TiSiC2 in Cm
functional: PET-OMAD-S (machine-learned potential)
remark: without LO-TO splitting
highest phonon wavenumber at q = 0 (without LO–TO splitting): 761 cm^-1